DFT results

GGA-PBE predicts that a (11-20) slab of La3ScGe3 (lanthanum scandium germanide) (#187) (d_slab = 9.4 Å) has an avg. NN distance r_NN of 2.864 angstrom, a vertical distance between the film's topmost and bottommost nuclei of 7.241 angstrom and a separation of the closest pair of atoms of 2.604 angstrom.